Ca3MgF8 (calcium magnesium fluoride) (space group Pm-3m, #221) | HSE06 (remark: doubtful: the cell and its end members may not have kept one structure) | energy of mixing from CaF2 and MgF2 in the Fm-3m structure: 35.65 meV/atom
CaMg3F8 (calcium magnesium fluoride) (space group Pm-3m, #221) | PBEsol (remark: doubtful: the cell and its end members may not have kept one structure) | energy of mixing from CaF2 and MgF2 in the Fm-3m structure: 35.24 meV/atom
CaMgF4 (calcium magnesium fluoride) (space group P4/mmm, #123) | RPA@r2SCAN | energy of mixing from CaF2 and MgF2 in the Fm-3m structure: 48.61 meV/atom